Calculations on the reaction [C4H9S]* + LaCp3 → C5H5* + [C4H9S]La(C5H5)2* (LaCp3 = tris(cyclopentadienyl)lanthanum) at a full inhibitor layer of butanethiol (bound by BuSH + OH* → C4H9S* + H2O; 3.3 per nm²) on amorphous HfO2 with 6.7 OH per nm² (1.19 nm² cell) with HSE06-D3(BJ)//r2SCAN+rVV10 (remark: not checked against measurements; one patch of a glass that a learned potential made) yield a reaction energy between isolated reactants and isolated products of 1.75 eV.